| formula | space group | system | theory | La magnetic moment [μ_B] | defect relaxation volume [Å3] | shortest La-Mo interatomic distance [Å] |
|---|---|---|---|---|---|---|
| AlMo3 | Pm-3n | lanthanum dopant on an aluminum site | r2SCAN | 0 | 13.6 | 2.86 |